Calculated properties

crystal & symmetry & method & wavelength (dip in reflectance) [nm] & reflectance (dip in reflectance) [%] \\
\hline
Ag₄Sn₂Sr₃ & C2/m & r²SCAN & 720 & 53 \\
HfTi3CN3 & Pm-3m & r²SCAN & 450 & 23 \\
CuIr₂Ta & I4/mmm & r²SCAN & 540 & 45 \\
Ag₂Hf₃Zr & P4mm & r²SCAN & 600 & 51 \\